compound  system  method  remark  result
Mo(CH2CHCHCH2)2(CH2CHCHCH) adsorbed on Mo(110)  -  rev-vdW-DF2  this method missed its lab check  formation energy w.r.t. Mo(s) + CH4(g) + H2(g) 7.13 eV
Ti(CH3CH(CH3)O) surface species on TiN(100) whose outermost layer consists of N and Ti atoms  -  optB88-vdW//rev-vdW-DF2  the same calculation in rev-vdW-DF2 missed its lab check  ΔE_form (ref. Ti(s), CH4(g), H2O(g), H2(g)) 1.52 eV
N atom adsorbed on the Rh(111) surface  -  r2SCAN+rVV10//rev-vdW-DF2  the same calculation in rev-vdW-DF2 missed its lab check; the slab's lower magnetic state isn't used  reaction energy of formation from gaseous NH3 and gaseous H2 0.34 eV
one F atom replacing one O atom in amorphous In-Ga-Zn oxide (In:Ga:Zn atomic ratio 1:3:2)  O site originally coordinated by two Ga (1.86, 1.89 Å) and one In (2.19 Å), Fermi level at the CBM, referenced to ½F2 and ½O2  DD-PBE0  a learned potential made the glass; not checked against measurements; one site in one model  ΔEf (charge +1) 0.27 eV
SiClN(CH3)2 adsorbed on Si-terminated Mo5Si3(110)  -  rev-vdW-DF2  this method missed its lab check  formation energy with gas-phase CH4, NH3, SiH4, HCl and H2 molecules as reference -0.59 eV
F on O's site in amorphous InGaZnO4 of low density (4.75 g/cm³)  at an O site originally bonded to Ga at 1.82 Å, In at 2.06 Å, In at 2.11 Å, Fermi level at the conduction band minimum, against ½F2 and ½O2  HSE06 (relaxed in HSE06)  a learned potential made the glass; not checked against measurements; one site in one model  ΔEf (charge +1) -0.52 eV
SiI2N(C(CH3)(NCH(CH3)2))(CH(CH3)2) adsorbed on a NiSi2(111) slab terminated by Si atoms  -  rev-vdW-DF2  this method missed its lab check  formation energy with gas-phase CH4, NH3, SiH4, HI and H2 molecules as reference 3.58 eV
CH3CH2CH(ads) on the mixed Si–Ti termination of C54-TiSi2(131) (unit cell edges a < b < c)  -  optB88-vdW//rev-vdW-DF2  the same calculation in rev-vdW-DF2 missed its lab check  reaction energy of formation from gaseous CH4 and gaseous H2 1.28 eV
cyclo[CCCHCHCH](ads) on TaSi2(10-12), Si-terminated  -  rev-vdW-DF2  this method missed its lab check; the surface itself rearranges  reaction energy of formation from gaseous CH4 and gaseous H2 5.38 eV
cyclopentadienyl complex [AlCp(CH3CH(CH2)CH3)2] on the (Al,Ni)-terminated NiAl(110) facet  -  RPBE//rev-vdW-DF2  the same calculation in rev-vdW-DF2 missed its lab check; some starts fell apart, so it may be short-lived  formation energy referenced to the free CpAl(CH3CH(CH2)CH3)2 molecule 0.88 eV; formation energy w.r.t. Al(s) + CH4(g) + H2(g) 13.74 eV
SiCl2SiCl3(ads) on NbSi2(10-12) with Si termination  -  rev-vdW-DF2  this method missed its lab check  formation energy relative to HCl(g), SiH4(g) and H2(g) -5.17 eV
one F atom replacing one O atom in amorphous In-Ga-Zn oxide (In:Ga:Zn atomic ratio 3:1:1)  EF at CBM, vs. ½F2 and ½O2, original O-site coordination: 1 Zn (1.92 Å) + 2 In (2.06, 2.08 Å)  r²SCAN  a learned potential made the glass; not checked against measurements; one site in one model  ΔEf (charge +1) -1.49 eV
SiI2OC(CH3)(CHC(CH3)(O)) adsorbed on Si-terminated CoSi2(111)  -  r2SCAN+rVV10//rev-vdW-DF2  the same calculation in rev-vdW-DF2 missed its lab check  formation energy with gas-phase CH4, H2O, SiH4, HI and H2 molecules as reference 1.44 eV
Al(C2H5)Cp adsorbed on Al-terminated γ-TiAl(110)  -  optB88-vdW//rev-vdW-DF2  the same calculation in rev-vdW-DF2 missed its lab check; some starts fell apart, so it may be short-lived  formation energy w.r.t. Al(s) + CH4(g) + H2(g) 5.83 eV
Ti-on-Hf substitutional defect near the amorphous HfO2/amorphous SiO2 heterointerface  0.4 Å into the amorphous HfO2 from interface 2, at a site bonded to 7 O, Fermi level at the VBM of amorphous HfO2, against hcp Ti and hcp Hf  HSE  one site in one model; a hybrid's energy for a metal is a doubtful reference; not checked against measurements  ΔEf, charge state 0 1.55 eV; ΔEf, charge state -2 9.43 eV
CH3N(CH3)CHC(CH3)O* on the Ni-terminated δ-Ni2Si(100) surface (axes b < a < c)  -  optB88-vdW//rev-vdW-DF2  the same calculation in rev-vdW-DF2 missed its lab check  formation energy relative to CH4(g), H2O(g), NH3(g) and H2(g) 3.54 eV
Ir(CH2CCH2)_ads on iridium (211)  -  r2SCAN+rVV10//rev-vdW-DF2  the same calculation in rev-vdW-DF2 missed its lab check  formation energy w.r.t. Ir(s) + CH4(g) + H2(g) 2.24 eV
self-trapped holes (a peroxide at charge +2) in amorphous In-Ga oxide (In:Ga = 3:1)  on atoms within a few Å of an O site at the top of the valence band, originally bonded to Ga at 1.81 Å, In at 2.08 Å, In at 2.09 Å, Fermi level at the conduction band minimum, against the perfect film  HSE06 (relaxed in HSE06)  a learned potential made the glass; not checked against measurements, and a related check on crystals missed; one site in one model  ΔEf (charge +2) 2.66 eV; ΔEf (charge +1) 1.67 eV
amorphous indium gallium zinc oxide (In:Ga:Zn = 10:1:1 in atomic ratio) with interstitial oxygen  peroxide-type site, coordination in charge state 0: O_a (Zn 2.00 Å, In 2.14 Å), O_b (In 2.17 Å, In 2.41 Å), Fermi level: CBM, reference: ½O2  HISS  a learned potential made the glass; not checked against measurements, and a related check on crystals missed; one site in one model  ΔEf (charge 0) 0.62 eV; ΔEf (charge -2) -1.43 eV
CH3N(CH2)CH2C(CH3)(O)O_ads on copper (111)  -  RPBE//rev-vdW-DF2  the same calculation in rev-vdW-DF2 missed its lab check  formation energy relative to CH4(g), NH3(g), H2O(g) and H2(g) 8.59 eV
Ni(111) with adsorbed cyclo-CCHCHCHCH  -  RPBE//rev-vdW-DF2  the same calculation in rev-vdW-DF2 missed its lab check  reaction energy of formation from gaseous CH4 and gaseous H2 7.23 eV
cyclo[C(C(C)(CH2))CH(O)CC(C)CHCH] adsorbed on Ru(0001)  -  optB88-vdW//rev-vdW-DF2  the same calculation in rev-vdW-DF2 missed its lab check  formation energy relative to CH4(g), H2O(g) and H2(g) 11.38 eV
near-interfacial Si_i defect in a SiO2/Si3N4 stack  6.6 Å into the amorphous Si3N4 from interface 2, bonded to 4 N at charge +4, bonded to 1 H + 2 N + 1 Si at charge -2, Fermi level at the VBM of amorphous Si3N4, against Si  r²SCAN  one site in one model; includes a wider rearrangement of the stack; not converged with the cell's size; not checked against measurements  ΔEf, charge state -1 2.86 eV
adsorbed H atom on Si-terminated tetragonal MoSi2(112) in the presence of preadsorbed Mo (19.4 atoms nm⁻²)  supercell area of 1.24 nm²  optB88-vdW//rev-vdW-DF2  the same calculation in rev-vdW-DF2 missed its lab check on clean surfaces; an adsorbed state may be short-lived  formation energy E_f with respect to gaseous H2 -0.71 eV; shift in adsorption energy vs. the clean surface (positive if weaker) -0.17 eV